Crystal & Symmetry & System & Functional & Remark & Result \\
\hline
InMnVF6 & P-31c & - & HSE06 & doubtful: it includes the strain energy of another functional's geometry & energy relative to the P312 order -46.89 meV/atom \\
In$_{2}$AlSe$_{4}$ & I$\bar{4}$ & +1.5% biaxial strain in (001), no Poisson relaxation & PET-OMat-S (machine-learned potential) & - & energy relative to the unstrained cell 2.405 meV/atom; mean in-plane stress, positive in tension 0.802 GPa \\